Simulation summary

| Crystal | Space group | Case | Functional | Remark | Result |
|---|---|---|---|---|---|
| LuAuGe | No. 186 | 197Au Mössbauer parameters | r2SCAN meta-GGA | - | quadrupole splitting (Au) 1.05 mm/s; field gradient Vzz (Au) 9.86 ×10²¹ V/m²; field gradient's asymmetry (Au) 0.00 |
| stannite Cu₂HgSiTe₄ | - | neutral missing Si atom, under silicon-rich conditions | r2SCAN+rVV10 | - | unrelaxed formation energy 1.97 eV |
| YMg₂Cr₃S₈ | No. 166 | - | r2SCAN with spin–orbit coupling | - | orbital moments (spins along c, Cr) -0.017 μB; orbital moments (spins along a, Cr) -0.017 μB |
| Nb₂Br₈Cl | No. 2 | - | r2SCAN+rVV10 shifted to the HSE06 gap | - | refractive index at 589 nm (at 40° from c) 1.89; refractive index at 589 nm (at 47° from b) 2.43; refractive index at 589 nm (at 34° from a) 2.89 |
| I-4 Cu2ZnSnS4(100) on P-4m2 AlGaAs2(001) [zincblende (100)] | - | - | r2SCAN+rVV10 | - | shortest distance across 2.32 Å |
| tetragonal SrMoO₄ | - | Nb substitutional on Mo, at the chemical potential limit most favorable to the defect | r2SCAN with HSE06 band edges | further charges may be stable | formation energy with Fermi level at valence band top (charge 0) 1.77 eV; formation energy with Fermi level at valence band top (charge -1) 3.50 eV |
| Mn₂FeO₄ | No. 15 | - | r2SCAN+U | - | energy above hull 8 meV/atom; density 4.87 g/cm³ |
| zircon-type NdCrO₄ | - | - | HSE06 hybrid DFT | 4f levels left out | theoretical least direct gap 2.21 eV |